DFT results

Calculations on the band of the free N-H stretch of hydrogen-bonded NH2 bonded to Hf and Si (the lower in wavenumber of 2 such; one mode per cell) at the reacting site after the step N-HfCl(NH2)2* + NH3 → N-Hf(NH2)3* + HCl (earlier: HfCl4 binds at N-H and loses Cl as HCl, then NH3 replaces the grafted group's Cl with NH2, releasing HCl (twice)) on β-Si3N4(0001) with 6.0 NH2/nm² and 6.0 NH/nm² (simulation cell of 1.5 nm²) with rev-vdW-DF2 (remark: not checked against measurements; the product may have lower forms) yield an IIR per cell (E ⊥ surface) of 0.9 km/mol. With DFT-PBEsol, we obtain for La/Mo co-substituted ZrO2 (monoclinic, P21/c) with cation fractions of 12.5% and 6.25%, respectively (zero stress, one Zr26La4Mo2O64 special quasirandom structure (SQS)) (remark: not checked against measurements; the monoclinic phase is strongly distorted) a shortest edge length of the pseudo-cubic unit cell of 5.181 Å, an intermediate edge length of the pseudocubic cell of 5.210 Å and a maximum pseudocubic lattice parameter of 5.444 Å. With r2SCAN+rVV10, we obtain for the etch reaction BaF2(s) + NH3(g) → BaF2(NH3)(g) of BaF2 (bulk) (Fm-3m) a ΔE_rxn per atom removed (overall reaction) of 3.34 eV. With r2SCAN+rVV10//rev-vdW-DF2, we obtain for the reaction AlH(CH3)2* → AlH(CH3)* + CH3* on Al/Ir-terminated IrAl(110) precovered with 9.8 F per nm² (1.02 nm² cell) (remark: the same calculation in rev-vdW-DF2 missed its lab check on clean surfaces' barriers; the surface itself rearranges; the layer rearranges into a higher form than its reference, and a lower one may exist; an adsorbed state may be short-lived; it may split as it lands; the layer has a lower arrangement that the search missed; the saddle has no imaginary mode on a rigid slab; the search may have missed a lower arrangement of the layer; may include a further rebuilding of the surface) a forward barrier Ea,fwd, referenced to the adsorbed reactant of 0.25 eV. Calculations on the recoil ejection of N from the surface of GaN(0001), with three Cl for every four top Ga atoms (kick along the outward normal to the N atom, which has 4 N-Ga bonds to the surface and lies 2.76 Å below the highest atom, 1.05 nm² cell at 0 K) with r2SCAN molecular dynamics (remark: not checked against measurements) yield an estimated kinetic energy remaining in the outward motion of N once free of the surface, given a recoil of 12.44 eV of 0.76 eV. With DD-r2SCAN, we obtain for As on Si's site next to Cl on C's site in 4H-SiC (P63mc) (in its lowest form at each charge) (remark: not checked against measurements) a minimum principal component of the elastic dipole tensor, charge state +1, Fermi level at the valence band maximum (positive for expansion) of 21.9 eV, a middle principal elastic dipole moment at charge +1, Fermi level at VBM (sign convention: positive expands the crystal) of 22.9 eV and a highest principal component of the elastic dipole tensor, P_max (charge state +1, Fermi level at the valence band maximum, positive for expansion of the host) of 24.7 eV. Calculations on Y on Hf's site next to interstitial H in HfSiO4 (I41/amd) (charge +1, spin 1/2, about C1 symmetry, nucleus: Hf with 8 O at 2.05 to 2.30 Å, 2.18 Å from the atom with the most spin) with DD-PBE0 on HSE06 geometries yield a Voronoi spin population of the atom of -0.013 electrons. Calculations on a single Co adatom at an A step (with a square microfacet) of Ru(0001) with RPBE (remark: the same calculation in r2SCAN+rVV10 missed its lab check on metal adatoms) yield an E_ads(step foot) relative to the gas-phase atom (negative = exothermic) of -4.287 eV. With r2SCAN ΔSCF, we obtain for an O atom (bonded to 2 W at 1.99 to 2.11 Å and 1 Hf at 2.04 Å; 2.9 Å from the defect's centre; 1.3 Å outside the electrode's outer plane that the polarization points away from) at N on O's site (1.3 Å outside the electrode's outer plane that the polarization points away from) in a stack of W(001)/o-Hf0.5Zr0.5O2/W(001) heterostructure with excess O at an areal density of 6.0 nm⁻² (remark: atoms' shifts narrowly missed their lab check; one small model of the interface; the stack has a lower, rebuilt form) an O 1s binding energy shift with respect to the same atom without the defect of -0.13 eV. With DFT (r2SCAN), we obtain for one impact of a neutral 75 eV Ar atom on monolayer of MoS2 (incident along the normal, aimed at a point 0.1 Å from the highest atom, which is S, on a line that passes 0.10 Å from S at the top and 1.73 Å from Mo 1.6 Å below the top, slab at 0 K) (remark: not checked against measurements; a longer run might end differently; one trajectory, not a mean) a ΔE from the pre-impact slab and free projectile to the relaxed slab and everything that left it, at rest of 5.81 eV. With harmonic transition-state theory on r2SCAN+rVV10//rev-vdW-DF2, we obtain for the reaction Cu(acac)2* → Cu(CH3C(O)CHC(CH2)O)(acac)* + H* on Al/Cu-terminated θ-CuAl2(101) (acac: acetylacetonate) (remark: the same calculation in rev-vdW-DF2 missed its lab check on barriers; it probably has a faster way to split) a log10(kf/s⁻¹) at 200 °C of 5.3, a log10(kf/s⁻¹) at 300 °C of 6.4, a log10(kf/s⁻¹) at 400 °C of 7.2, a base-10 logarithm of the per-site reverse rate constant in s⁻¹ at 300 °C and unit coverages of 7.0 and a log10 of the reactive uptake coefficient per gas-surface collision at T = 300 °C of 0.0. With HSE06-D3(BJ)//r2SCAN+rVV10 with a ωB97M-V cluster correction, we obtain for the etch step (*GeF)(*Si)2SiF + H(g) → (*Si)2SiHF + *GeF• (H• breaking the Si-Ge dimer bond, from the Si side) on F/Si0.5Ge0.5(100)-(2×1) at a coverage of one F on each dimer atom (at a site with one Si that starts bonded to F at 1.60, Si at 2.35, Si at 2.36 and Ge at 2.47 Å, whose 2.47 Å bond breaks, 1.22 nm² cell) (remark: not checked against measurements; one random arrangement of the alloy) a ΔE (separated reactants → product) of -1.92 eV. With rev-vdW-DF2, we obtain for the transition state for diffusion of B into the Ni-terminated δ-Ni2Si(100) surface (axes b < a < c, 1.9 B atoms/nm², between its most stable site on the surface and that up to 2.15 Å deep) a maximum host-atom displacement Δr_max of 1.34 Å and a lattice distortion energy of the host of 1.28 eV. Calculations on an As atom (bonded to 3 H, and to Ga of the surface) of intact adsorbed AsH3 on pristine GaAs (110) facet (0.74 nm⁻² coverage) with r2SCAN+rVV10 yield a d_min(As–H) of 1.50 Å, a longest As–H bond length of 1.51 Å, a length of the As-Ga bond to the substrate of 2.63 Å and a height relative to the topmost heavy atom of the surface before adsorption of 1.7 Å. Calculations on a cluster of 2 Ta atoms on a MoTe2 monolayer (best structure from the search, no reaction with the substrate) with rev-vdW-DF2 (remark: the same calculation in r2SCAN+rVV10 missed its lab check; a cluster changed between flat and heaped in this method; the heaped form may be barely stable, or a saddle) yield a per-atom energy with the bulk metal as zero of 4.57 eV and an Eb = (E_slab + n E_atom − E_cluster/slab)/n of 3.69 eV. With DFT (r2SCAN), we obtain for cleavage along a (100) plane doped with Hf at Ti sites in cubic N1 Ti1 (Fm-3m, #225) (areal density of Hf 2.79 per nm² (1 every 4 planar primitive cells), neutral cell, cleaved between layers 2.12 Å apart with Ti and N outermost on each face, Hf on the surface after separation and relaxation) an E_vac − EF (of the face with Hf) of 2.52 eV. Calculations on the exchange reaction Ga(C2H5)(CH3)2(g) + Al(CH3)3(g) → Ga(CH3)3(g) + Al(C2H5)(CH3)2(g) with collision-limit rate theory on PW6B95-D3(BJ)//ωB97X-D3(BJ) (remark: not checked against measurements; no saddle was found, and the real rate may be far lower) yield a base-10 logarithm of an upper limit to the limiting high-pressure rate constant k∞ in cm³ molecule⁻¹ s⁻¹ at 100 °C of -10.1, a base-10 logarithm of an upper limit to the limiting high-pressure rate constant k∞ in cm³ molecule⁻¹ s⁻¹ at 200 °C of -10.0, a base-10 logarithm of an upper limit to the limiting high-pressure rate constant k∞ in cm³ molecule⁻¹ s⁻¹ at 300 °C of -9.9 and a base-10 logarithm of an upper limit to the limiting high-pressure rate constant k∞ in cm³ molecule⁻¹ s⁻¹ at 400 °C of -9.8. Calculations on a single Ni adatom on W(110) with both in-plane lattice constants reduced by 3% with RPBE (remark: the same calculation in r2SCAN+rVV10 missed its lab check on metal adatoms) yield an adatom adsorption energy, E_ads = E(slab+atom) − E(slab) − E(atom) of -4.323 eV. Calculations on an In monomer on the bare WC(0001) surface with W termination with r2SCAN+rVV10 (remark: this method missed its lab check on barriers) yield an Ed (hopping, easiest direction) of 0.075 eV. Calculations on an In atom occupying a Hf lattice site paired with a H interstitial in monoclinic HfO2 (P2_1/c, #14) (charge -1, spin 1/2, about C1 symmetry, nucleus: Hf with 7 O at 2.04 to 2.26 Å, 5.65 Å from the atom with the most spin) with DD-PBE0 on HSE06 geometries (remark: this charge is never the stable one) yield a Voronoi spin population of the atom of 0.009 electrons. With harmonic transition-state theory on r2SCAN+rVV10//rev-vdW-DF2, we obtain for the reaction Ir(C2H4)2(Cp)* + H* → Ir(C2H4)2* + CpH* on Ir(100) (remark: the same calculation in rev-vdW-DF2 missed its lab check on barriers; only an estimate, as no saddle converged) a log₁₀(k1/s⁻¹), forward step, per site with θ = 1 for each adsorbed reactant, T = 200 °C of 8.1, a log₁₀(k1/s⁻¹), forward step, per site with θ = 1 for each adsorbed reactant, T = 300 °C of 8.8 and a log₁₀(k1/s⁻¹), forward step, per site with θ = 1 for each adsorbed reactant, T = 400 °C of 9.3. Calculations on the band of the Ga-O stretch of OH bonded to Ga (the higher in wavenumber of 2 such; one mode per cell) at the reacting site before the step O-ZrCl3* + H2O → O-ZrCl2(OH)* + HCl (earlier: ZrCl4 binds at O-H and loses Cl as HCl) on amorphous InGaZnO4 with 6.9 OH per nm² (1.2 nm² cell) with r2SCAN+rVV10 (remark: not checked against measurements; one small patch, and a learned potential made the glass; other bonds also changed, which the equation doesn't show) yield an IIR per cell (E ⊥ surface) of 3.0 km/mol. Calculations on the 12 O atoms (those within 4 Å of the defect) at an O vacancy holding one H (charge +1; as H on metal; the missing O was bonded to 4 Zn; nearest metals Zn at 1.8 Å, Zn at 2.1 Å, Zn at 2.7 Å, Zn at 2.8 Å and Ga at 3.5 Å) in amorphous In-Ga-Zn-O (In:Ga:Zn = 1:3:6) with DFT (r2SCAN) (remark: not checked against measurements; a learned potential made the glass; without the cell's charged background, about 0.2 eV higher per unit of positive charge) yield an average O 1s XPS binding-energy shift (initial-state approximation, referenced to the same atoms without the defect) of 0.15 eV. With DD-PBE0, we obtain for O interstitial in amorphous In-Ga-Zn-O (In:Ga:Zn = 3:1:1) (site where it relaxes to a peroxide ion at charge 0, O bonded to In (2.23, 2.26 Å) and its partner O to In (2.08 Å), Ga (2.14 Å), EF at the conduction band bottom, against ½O2) (remark: a learned potential made the glass; not checked against measurements, and a related check on crystals missed; a single hole may be bound too weakly; one site in one model; includes a lasting rearrangement of the glass) an E_f (q = -1) of 0.34 eV. Calculations on a B atom occupying an Al lattice site paired with a N monovacancy in wurtzite AlN (P6_3mc, #186) (charge +3, Cs symmetry, local vibrational mode: the 2nd highest of 2) with DFT (r2SCAN) (remark: may lie within the host's longitudinal optical band) yield a Δω_harm (¹¹B→¹⁰B at defect B) of 26.4 cm⁻¹. With DFT (r2SCAN), we obtain for a Ga atom (bonded to 4 O; 2.62 Å from the defect) at interstitial H (charge +1; as a hydroxyl; nearest metals Ga at 2.5 Å, Ga at 2.6 Å, In at 2.7 Å, Ga at 3.2 Å and Ga at 3.4 Å) in amorphous In-Ga-O with In:Ga = 1:5 (remark: not checked against measurements; a learned potential made the glass; includes a lasting rearrangement of the glass; without the cell's charged background, about 0.2 eV higher per unit of positive charge; with the core hole its sign may differ) an initial-state Ga 1s core-level binding energy shift relative to the Ga average in the defect-free film of -0.12 eV and a Ga 1s BE shift (initial state only, same atom, defective minus pristine) of 0.09 eV. Calculations on a C atom (bonded to H, 2 C and Mg; one of 2 alike) of intact adsorbed MgCp2 on pristine anatase TiO2(101) (0.86 nm⁻² coverage) with r2SCAN on r2SCAN+rVV10 geometries (remark: partly dissociated, with a bond stretched by over 18%) yield a Bader atomic charge q(C) in the electronic ground state of -0.36 e, a Bader atomic charge q(C) in the core-hole final state, hole charge counted of -1.34 e, a Bader electrons gained by the adsorbate upon core-hole creation (overestimates the charge transfer) of 0.22 and a difference between the highest and lowest initial-state C 1s shifts of like atoms of 0.24 eV. With r2SCAN+rVV10, we obtain for the etch step *Ga + *AsH2 + HBr(g) → *Ga-Br + AsH3(g) (HBr turning AsH2 into AsH3, with its Br going to Ga; once the site has reacted with 2 HBr) on clean (110) facet of In0.5Ga0.5As (in-plane cell area of 1.46 nm²) (remark: its k-points omit Γ, so the gap may be too wide; the alloy is an ordered stand-in) a lowest unoccupied eigenvalue of the reacted slab, referenced to the vacuum level, with no gas-phase products present of -4.50 eV. Calculations on a Li atom occupying a C lattice site in orthorhombic C1 N4 Si2 (Aea2, #41) with DFT (r2SCAN) (remark: this charge state isn't settled) yield a closest lithium–nitrogen distance, charge state +3 of 2.08 Å, a Li off-site displacement, q = +3 of 3.17 Å, a closest lithium–nitrogen distance, charge state +2 of 2.12 Å, a Li off-site displacement, q = +2 of 2.79 Å, a closest lithium–nitrogen distance, charge state +1 of 2.13 Å and a Li off-site displacement, q = +1 of 2.76 Å. Calculations on Zn on Pt's site in PtAl2 (Fm-3m) with RPBE on r2SCAN geometries (remark: not checked against measurements) yield a solution energy of Zn relative to bulk Zn and bulk Pt of 2.47 eV. Calculations on Ge-H cleavage, GeH(SiH3)2-H cluster for SiGe, water assisted by H3PO4, aqueous (3 extra explicit H2O, [etchant] = 1 M, direct route, no adduct) with LC-ωPBE-D3(BJ)/SMD//B3LYP-D4 (remark: this method missed its lab check; ωB97M-V's barriers for Ge and SiGe are far above those from measured etch rates) yield a Gibbs free energy barrier at 25 °C (largest rise from the reactants or any preceding minimum) of 151.8 kJ mol⁻¹ and a log10 of the Eyring rate constant per bond (s⁻¹) at 25 °C and 1 M etchant of -13.8. With ωB97M-V/SMD//B3LYP-D4 with 12 explicit outer waters, we obtain for the aqueous complexation reaction [Mn(H2O)6]³⁺ + NO3⁻ = [Mn(NO3)(H2O)5]²⁺ + H2O (ligand, in any protonation state: nitrate) (remark: this method missed its lab check; the method's mean absolute error on like measurements is 2.5 log units) a log10 K_assoc at T = 25 °C of -0.5 and a standard Gibbs free energy change for the reaction at 25 °C of 2.9 kJ mol⁻¹.